First-principles data

| Compound | Space group | System | Method | Remark | Result |
|---|---|---|---|---|---|
| the reaction Ti(N(CH3)2)2Cl2* + Si* → Ti(N(CH3)2)2Cl* + SiCl* on Si-terminated C54-TiSi2(111) precovered with 8.8 Si per nm² | - | 1.82 nm² cell | optB88-vdW//rev-vdW-DF2 | the same calculation in rev-vdW-DF2 missed its lab check on clean surfaces' barriers; the search may have missed a lower arrangement of the layer; the barrier may be too low, as DFT didn't follow the whole path; it binds differently on the clean surface; the clean surface's cell may differ in width | change in transition-state energy from the clean surface, with both energies relative to the gas 0.16 eV |
| F-covered monoclinic HfO2(-111), 18.3 F atoms/nm² | - | ligand transfer F* + B(OCH3)3 → OCH3* + BF(OCH3)2, which hands OCH3 to a top Hf atom (originally bonded to 5 F and 3 O), 1.31 nm² slab cell | r2SCAN+rVV10 | this method missed its lab check on barriers; a higher saddle may lie on the way; the barrier may be largely the molecule's release from another site; the starting site has a lower form; the surface is metastable, as it has a lower form | activation energy E_a, referenced to the adsorbed state 0.97 eV; E_TS relative to the separated reactants -0.01 eV |
| amorphous SiO2 surface with 4.1 OH groups per nm² | - | band of the wag of CH2 bonded to C and N (mixed with the umbrella of CH3 bonded to C; 2 modes per cell) at the reacting site before the step (O)2Hf(NEtMe)2* + H2O → (O)2Hf(NEtMe)(OH)* + HNEtMe (earlier: Hf(NEtMe)4 binds at O-H and loses NEtMe as HNEtMe, then the grafted group loses NEtMe as HNEtMe to another O-H), 1.5 nm² per periodic cell | r2SCAN+rVV10 | not checked against measurements; one small patch, and a learned potential made the glass | infrared band strength per cell for out-of-plane polarisation 0.3 km/mol |
| GaSe-prototype InS (one layer) over a polar α-In2Se3-prototype Ga2Se3 monolayer | - | 1×1 on 1×1 cells, the polar layer strained to fit, as the polar layer's dipole switches from away from GaSe-type InS to toward it | HSE06-D3(BJ) on r2SCAN+rVV10 geometries | not checked against measurements | area-normalised change in total energy 0.99 meV Å⁻²; electrostatic potential step change, top minus bottom vacuum 2.475 V |
| clean Rh(111) | - | ordered monolayer of the thiol C12H10S (R-SH → RS* + ½ H2, R = biphenyl-4-yl), 4.6 × 10¹⁴ molecules/cm², 2 per cell | rev-vdW-DF2 | this kind of calculation missed its lab check; such changes were mostly too negative | work function change upon coating -2.27 eV |
| SiH(CH3)3 on Ru(0001) with 3.1 Me-amd nm⁻² preadsorbed | - | 1.59 nm² cell, Me-amd: N,N'-dimethylacetamidinate | rev-vdW-DF2 | - | length of the C–Si bond in the adsorbed state 1.88 angstrom; length of the Si–H bond in the adsorbed state 1.50 angstrom |
| alpha-aluminum(III) oxide | R-3c | defect pair of a chlorine-for-oxygen substitution and a calcium-for-aluminum substitution (Cl_O–Ca_Al), charge +2, spin 1, about C1 symmetry, nucleus: Cl with 3 Al at 2.14 to 2.25 Å and 1 Ca at 2.50 Å, part of the defect, 6.03 Å from the atom with the most spin | r2SCAN on HSE06 geometries | the isotropic part lacks core polarization; in a test radical the isotropic part was over 25% off the all-electron value | Fermi contact term for ³⁵Cl 1.02 MHz; anisotropic HFCC b for ³⁵Cl (A∥ = a_iso + 2b) 1.23 MHz |
| (Al, P):HfO2, antipolar orthorhombic Pbca, Al/(all cations) = 3.12%, P/(all cations) = 3.12% | - | zero pressure, one Hf30AlPO64 SQS | HSE06 on r2SCAN+rVV10 geometries | not checked against measurements; a more distorted form of the stress-free polar phase is lower | energy of the highest filled state with respect to the polar Pca2_1 phase's, with the anions as the alignment reference -0.01 eV; E_CBM − E_CBM(polar Pca21 phase), aligned at the anions -0.19 eV |